We ran DFT (PBEsol) on L12 Fe3Ga in Pm-3m, No. 221 (++− spin pattern) and found that its net spin moment is 0.45 μB per atom.
When HgIrF6 in R-3 is calculated with r2SCAN+rVV10, the net spin moment is 0.12 μB per atom.
We ran r2SCAN meta-GGA on Co10FeCu in Cm, No. 8 and found that its net spin moment is 1.69 μB per atom.
We ran TASK on Pb2MnWO6 in Fm-3m, No. 225 and found that its net spin moment is 0.50 μB per atom.
We ran DFT-LDA on IrCo2Ni2Al5 in R3m, No. 160 and found that its net spin moment is 0.03 μB per atom.
We ran EV93 on BaAg2VTeS2Se in P1 (on the lattice of BaAg2HfTeS2Se) and found that its net spin moment is 0.12 μB per atom.
When LaMnPdSb2 in P4/nmm is calculated with LDA+SOC, the net spin moment is 0.64 μB per atom.
We ran DFT (PBEsol) on Li2MnAlO4 in Pmn21, No. 31 and found that its net spin moment is 0.50 μB per atom.
When Fe2Pt3Ni7 in C2/m, No. 12 is calculated with optB86b-vdW, the net spin moment is 0.94 μB per atom.
We ran r2SCAN meta-GGA on Sc3Ti3FeBiSb in P-6, No. 174 and found that its net spin moment is 0.34 μB per atom.
We ran TPSS on FeBiO4 in I41md, No. 109 and found that its net spin moment is 0.51 μB per atom.
We ran MS-PBEl on K5CoSeO2 in P4/mmm, No. 123 and found that its net spin moment is 0.22 μB per atom.
We ran AM05+SOC on ScNi2TaO6 in R3, No. 146 and found that its net spin moment is 0.00 μB per atom.
When Li2EuGeS4 in I-42m, No. 121 (+1.5% biaxial strain parallel to (100), zero out-of-plane strain) is calculated with HSE06 hybrid DFT, the net spin moment is 0.88 μB per atom.
We ran r2SCAN+SOC on Rb2AgHoF6 in I4/m, No. 87 and found that its net spin moment is 0.40 μB per atom.
We ran DFT-LDA on hexagonal Fe3Ge and found that its net spin moment is 1.42 μB per atom. When it is measured, the saturation moment per atom is 1.65 μB (hexagonal D0_19 (ε), 0 K).